Calculated properties

At the MS1 level, a (101̄0)-oriented SrPd₂In surface (P6₃/mmc, No. 194) (film 4.0 angstroms in thickness) (remark: doubtful) shows a density of states within about 0.2 eV of the Fermi energy of 0.520 states/eV per atom.
According to BEEF-vdW, a (100)-oriented Sr₂IrO₃ surface (Immm, No. 71) (film 7.3 angstroms in thickness) has a density of states within about 0.2 eV of the Fermi energy of 0.478 states/eV per atom.